Computed values

1. an antiparallel bilayer of GaSe-type AlSe on GaSe in AbbA BaaB stacking, sites lettered from the bottom, anions in capitals, strained to a common lattice: rev-vdW-DF2 with spin-orbit coupling (remark: not checked against measurements) VBM energy at 0.14 of the way from Γ to K, with the vacuum level above the slab set to zero -5.691 eV, fraction of the VBM probability density in layer 1 from the bottom 61 %, fraction of the VBM probability density in layer 2 from the bottom 39 %, M-point conduction-band minimum (CBM) measured from the upper-surface vacuum level -4.074 eV, CBM weight on layer 1 from the bottom 14 %, CBM weight on layer 2 from the bottom 86 %
2. formation of Si(CH2)(CH3)3 and CHF3 from Si(CH3)4 and CF3 via gas-phase abstraction: ωB97X-D3(BJ) newly formed C–H bond distance in product 2 1.10 Å, Mayer bond order of the new C-H bond in the second product 0.99, Hirshfeld (stockholder) charge on the second product's C atom 0.21 e
3. adsorbate-free Ru(10-10) surface, ordered monolayer of the carboxylic acid C5H10O2 (R-COOH → RCOO* + ½ H2, R = butyl), packing density 4.36 molecules/nm², 1 per supercell: optB88-vdW on rev-vdW-DF2 geometries (remark: not checked against measurements; noisy by about 0.05 eV) substrate work function before coating 5.05 eV
4. Y on a Hf site at the (011) twin boundary of monoclinic HfO2, charge state -1, single solute atom in a 1.13 nm² boundary cell: r2SCAN (remark: not checked against measurements; no finite-size charge correction; the two grains differ in potential) ΔE_seg for the lowest-energy segregation site, bulk HfO2 substitutional reference (negative = attractive) -0.93 eV
5. Zn2SnO4 (P4122) doped with 3.1×10^21 cm^-3 Ge on Sn sites (25% substitution), without spin-orbit coupling, periodic arrangement of neutral dopant atoms, undoped bulk r2SCAN cell dimensions: HSE06 on r2SCAN geometries (remark: not checked against measurements; other states lie between the host-like edges) theoretical occupied–unoccupied gap of the doped cell on the sampled k-grid 3.100 eV
6. RhCl adsorbed on Al/Rh-terminated RhAl(110) precovered with 6.9 Al(CH3) per nm², 1.01 nm² cell: r2SCAN+rVV10//rev-vdW-DF2 (remark: the same calculation in rev-vdW-DF2 missed its lab check on clean surfaces; an adsorbed state may be short-lived) energy of formation from Rh(s), HCl(g) and H2(g) -2.18 eV, shift in adsorption energy vs. the clean surface (positive if weaker) -1.94 eV
7. HCOO on N(CH3)2-precovered Mo(321) (3.6 N(CH3)2/nm²), lateral cell area: 1.11 nm²: rev-vdW-DF2 (remark: this method missed its lab check on clean surfaces) formation energy w.r.t. H2O(g) + CH4(g) + H2(g) -0.12 eV, shift in adsorption energy vs. the clean surface (positive if weaker) 0.31 eV
8. SiO2(101) (α-cristobalite, single SiOH: 4.9 nm⁻²), O atom (in C4H11HfO2; bonded to C and Hf; one of 2 alike) of the adsorbed product of the step O-Hf(OEt)3* → O-HfH(OEt)2* + MeCH=O (earlier: Hf(OEt)4 monomer binds at O-H and loses OEt as EtOH), surface coverage 0.61 nm⁻²: r2SCAN+rVV10 (remark: the product may have lower forms) internuclear distance of the oxygen-carbon bond 1.40 Å, internuclear distance of the oxygen-hafnium bond 1.89 Å, Δz above the uppermost heavy atom of the adsorbate-free surface 2.6 Å
9. amorphous In-Ga-Zn oxide (In:Ga:Zn = 2:1:3), O atom (neighbours Ga at 1.87 Å (which has 4 O), Zn at 1.96 Å (4 O), In at 2.12 Å (5 O), Zn at 2.20 Å (5 O); 2.83 Å from the defect) at an O vacancy holding one H (charge +1; as H on metal; the missing O was bonded to 2 In and 1 Ga; nearest metals In at 2.1 Å, In at 2.3 Å, Ga at 2.7 Å, Zn at 3.0 Å and Ga at 3.2 Å): LAK ΔSCF on r2SCAN geometries (remark: not checked against measurements; a learned potential made the glass; includes a lasting rearrangement of the glass; without the cell's charged background, about 0.2 eV higher per unit of positive charge) O 1s XPS binding energy shift vs. the mean over O atoms in the defect-free film 0.15 eV
10. sapphire (Al2O3), complex of Ca replacing Al and F replacing O, charge +2, spin 1, about C1 symmetry, nucleus: Al with 6 O at 1.80 to 2.04 Å, 6.44 Å from the atom with the most spin: HSE06 (remark: the isotropic part lacks core polarization) ²⁷Al isotropic hyperfine coupling constant -7.75 MHz, ²⁷Al anisotropic hyperfine constant b (A∥ = a + 2b) -0.33 MHz
11. one H2O molecule on free-standing graphene with a V2 defect whose 4 edge carbons are exchanged for N: RPBE-D3(0) on r2SCAN+rVV10 geometries (remark: r2SCAN+rVV10 missed its lab check on the few such cases measured; one such state, which may not be the lowest) reaction energy for dissociative chemisorption from the gas phase 0.060 eV
12. tetragonal (P42/nmc) Hf0.5Zr0.5O2:Tm with Tm at a cation-site fraction of 12.5% and compensating V_O at an O-site fraction of 3.12%, σ = 0, single SQS configuration, Hf14Zr14Tm4O62: LDA (remark: the same calculation in r2SCAN+rVV10 missed its lab check) mean static dielectric constant at fixed strain 30.7, lowest principal static κ at fixed strain 23.8, intermediate principal static dielectric constant (strain-clamped) 33.3, highest principal component of the static clamped-strain permittivity 34.9
13. hydroxylated (111)-oriented slab of bixbyite In2O3 with 3.4 bridged OH groups per nm², surface In atom (bonded to 5 O, and to Cl of the adsorbate; 1.3 Å below the adsorbate-free surface's top heavy atom) beside reacted HCl (split into Cl (on In) and H (on O)), surface coverage 0.56 nm⁻²: r2SCAN on r2SCAN+rVV10 geometries (remark: other products may be lower) In Bader charge (ground state) 1.91 e, net Bader charge of the core-ionized indium atom, core-hole charge included 2.33 e
14. CMo [P-6m2, hexagonal], vacancy-assisted Ag migration, substitutional on the Mo site, paired with a Mo vacancy, chemical potentials limited by the elemental phases or spontaneous vacancy formation, competing compounds neglected: optB86b-vdW on r2SCAN geometries (remark: the same calculation in r2SCAN missed its lab check; diffusion in real samples may be far faster) diffusion activation energy at the equilibrium vacancy concentration under Mo-rich conditions 8.55 eV, diffusion activation energy at the equilibrium vacancy concentration under C-rich conditions 8.10 eV
15. MgO, complex of Na replacing Mg and Na replacing Mg, charge -1, spin 1/2, about C2v symmetry, nucleus: Mg with 6 O at 2.03 to 2.12 Å, 2.05 Å from the atom with the most spin, mean of 2 alike: r2SCAN on HSE06 geometries (remark: HSE06, which gave the structure, may spread the hole too far; the isotropic part lacks core polarization) isotropic part of the ²⁵Mg hyperfine tensor 3.32 MHz, ²⁵Mg axial hyperfine parameter b (A∥ = a + 2b) -0.35 MHz
16. Ga diffusion along the Σ5 (310)[001] symmetric tilt grain boundary in fcc Rh: r2SCAN (remark: this method missed its lab check) Ga–V pair migration energy along [001] (Rh sites) 0.87 eV, Ga–V pair migration energy along [1-30] (Rh sites) 0.92 eV, Em of the Ga interstitial/interstitialcy along [1-30] 1.02 eV
17. amorphous 1:3:6 indium-gallium-zinc oxide, O atom (neighbours Zn at 1.95 Å (which has 4 O), Zn at 2.00 Å (4 O), Zn at 2.11 Å (4 O), In at 2.52 Å (4 O); 4.33 Å from the defect) at an O vacancy holding one H (charge 0; as H on metal; the missing O was bonded to 1 In, 1 Ga and 2 Zn; nearest metals Ga at 1.9 Å, Zn at 2.0 Å, Zn at 2.3 Å, In at 2.8 Å and Ga at 3.6 Å): r2SCAN (remark: a learned potential made the glass; it may ionize in a larger cell; this form is never the stable one in HSE06) local s spin magnetization inside the PAW sphere 0.016 electrons, p spin population ρp inside the atom's PAW sphere 0.072 electrons
18. c-BN, complex of Si replacing B and a B vacancy defect, charge -1, spin 1/2, about Cs symmetry, nucleus: N with 3 B at 1.52 Å, with the most spin: HSE06 ¹⁴N HFC principal value Aii (lowest in magnitude) 17.8 MHz, ¹⁴N A-tensor eigenvalue of intermediate magnitude 17.8 MHz, ¹⁴N HFC tensor principal value of greatest magnitude 132 MHz, core polarisation term of the ¹⁴N isotropic HFCC -37.7 MHz
19. the gas-phase protolysis MoCp2Cl2 + HI → MoCpCl2I + CpH: ωB97M-V//ωB97X-D3(BJ) Eckart tunneling enhancement factor at 100 °C for the highest TS of the reaction on the triplet surface 2.3, Eckart tunneling enhancement factor at 200 °C for the highest TS of the reaction on the triplet surface 1.7, Eckart tunneling enhancement factor at 300 °C for the highest TS of the reaction on the triplet surface 1.4, Eckart tunneling enhancement factor at 400 °C for the highest TS of the reaction on the triplet surface 1.3
20. reaction of NH2OH with SiH3(GeH3) in water to give SiH3(ONH2) and GeH4, 1 M undissociated species in pure water, implicit solvent only: ωB97M-V/C-PCM//B3LYP-D4 (remark: checked against only a few measurements) reaction Gibbs energy ΔrG at 25 °C -59.7 kJ/mol
21. substitutional Al on an In site near the amorphous Al2O3/amorphous In3GaZn2O8 interface, distance to interface 1 = 0.1 Å, in a-Al2O3, O coordination number 5: HSE06 (remark: one site in one model) net magnetic moment (spin only) in charge state +1 1 Bohr magnetons, nearest-neighbour distance of the Al atom (Al–O), q = +1 1.800 Å, IAO atomic charge of Al for the defect in charge state +1 1.26 e, Hirshfeld spin population of the most spin-polarized atom, O, charge state +1 0.70 Bohr magnetons
22. InP [F-43m, cubic], Ge_In at the In core of the Lomer edge dislocation, Burgers vector 1/2⟨110⟩, line along ⟨110⟩, glide plane (001), core structure: 5/7 ring, one defect per 16.7 Å of line: r2SCAN (remark: this method missed its lab check in Si; includes the potential of a charged line, which depends on the cell; the crystal between the cell's cores is strongly sheared) binding energy to the dislocation in charge state +1 (positive = attractive) 1.25 eV
23. H-terminated InN(0001) apart from the reaction site, reaction H2O(g) + CH3* → OH* + CH4(g) (exchange with a surface group; the molecule's H atom bonds to the surface group's C atom, and the rest of the molecule stays on the surface) at a surface In atom, θ_H = 0.75 ML, neighbouring In site occupied by H, cell area 1.30 nm²: r2SCAN+rVV10 Bader charge on the reacting In atom in the transition state 1.55 e, Bader charge on the reacting C atom in the transition state -0.47 e, Bader charge on the reacting O atom in the transition state -1.21 e, Bader charge on the reacting H atom in the transition state 0.44 e
24. HfSiO4 [I41/amd], Pt on Hf's site: r2SCAN Q_Bader(Pt), q = 0 1.74 e, Q_Bader(Pt), q = -1 1.47 e, Q_Bader(Pt), q = -2 1.07 e, Q_Bader(Pt), q = -4 -0.21 e